We ran LDA on ordered Sc$_{2}$P$_{0.5}$As$_{0.5}$Bi in P2/m and found that its heat of formation is -1.17 eV per atom.
When SrLaRh$_{2}$N$_{2}$ in P$\bar{4}$m2 is calculated with PET-OMat-S (machine-learned potential), the heat of formation is -0.79 eV per atom.
When Sc3InAl2N6 in P-3m1 is calculated with LDA, the heat of formation is -1.64 eV per atom.
When Mg3Rh2Au in Cmmm is calculated with r2SCAN, the heat of formation is -0.58 eV per atom.
When ZnPbSn2S2Se2 in P2/m is calculated with HSE06, the heat of formation is -0.39 eV per atom.
We ran SevenNet-l3i5 (machine-learned potential) on NaCO₃ in No. 167 and found that its heat of formation is -1.40 eV per atom.
We ran LDA on CdY$_{2}$Ag in P4/mmm and found that its heat of formation is -0.38 eV per atom.
We ran MS-PBEl on lanthanum niobate in I4$_{1}$/amd and found that its heat of formation is -3.13 eV per atom.
When OsSi$_{4}$As$_{4}$ in P1 is calculated with r2SCAN+SOC (remark: doubtful: it includes the strain energy of another functional's geometry), the heat of formation is -0.20 eV per atom.
When BaAgCu in P$\bar{6}$m2 is calculated with LDA, the heat of formation is -0.08 eV per atom.
We ran r2SCAN on MgRuCuSi in F$\bar{4}$3m and found that its heat of formation is -0.17 eV per atom.
We ran r2SCAN on YAg$_{4}$Al in F$\bar{4}$3m and found that its heat of formation is -0.16 eV per atom.
When Ru$_{7}$Pd in Im$\bar{3}$m is calculated with LAK, the heat of formation is 0.60 eV per atom.
We ran PBEsol on CsIn$_{4}$I$_{5}$ in I4/m and found that its heat of formation is -0.76 eV per atom.
When ordered Mg$_{0.5}$Zn$_{0.5}$SnP$_{1.5}$Sb$_{0.5}$ in P1 is calculated with PBEsol, the heat of formation is -0.17 eV per atom.
We ran r2SCAN on Nb3Zn2In in P4/mmm and found that its heat of formation is -0.09 eV per atom.
When Lu6TaO12 in R-3 is calculated with r2SCAN, the heat of formation is -3.65 eV per atom.
We ran r2SCAN on CaLa$_{2}$Li$_{3}$ in P4/mmm and found that its heat of formation is 0.09 eV per atom.
When Ta$_{2}$VCN$_{2}$ in Pm is calculated with PET-OMAD-S (machine-learned potential), the heat of formation is -0.86 eV per atom.
We ran r2SCAN+D4 on Li$_{2}$RbPSe$_{3}$S in Cm and found that its heat of formation is -1.00 eV per atom.
We ran WC on ordered Rb$_{0.5}$Na$_{0.5}$MgBi in P4mm (remark: doubtful: it includes the strain energy of another functional's geometry) and found that its heat of formation is -0.45 eV per atom.
When Cs$_{2}$NaInI$_{4}$ in P2/m is calculated with AM05, the heat of formation is -1.22 eV per atom.
When Y$_{3}$LuB$_{4}$ in Cm is calculated with r2SCAN+D3(BJ), the heat of formation is -0.48 eV per atom.
When CaY$_{3}$ in P4/mmm is calculated with WC, the heat of formation is 0.07 eV per atom.
We ran optB88-vdW on ZrPt$_{2}$S$_{2}$Se$_{4}$ in Cm and found that its heat of formation is -0.79 eV per atom.
When Ag$_{3}$AlGa$_{2}$O$_{6}$ in C2/m is calculated with PBEsol, the heat of formation is -1.53 eV per atom.
We ran SevenNet-l3i5 (machine-learned potential) on Ti$_{2}$CuC in P6$_{3}$/mmc and found that its heat of formation is -0.56 eV per atom.
When Rb$_{2}$ScO$_{6}$Cl in Fm$\bar{3}$m is calculated with SCAN+rVV10, the heat of formation is -1.11 eV per atom.
When Ga2In2As3Sb in Fmm2 is calculated with LDA, the heat of formation is -0.20 eV per atom.
We ran r2SCAN on In$_{6}$N$_{2}$P$_{3}$As in P3m1 and found that its heat of formation is -0.11 eV per atom.
We ran PBEsol on MgBe2Se3 in Cc and found that its heat of formation is -0.90 eV per atom.
We ran PBEsol on TiNbMoZn in P4mm and found that its heat of formation is -0.15 eV per atom.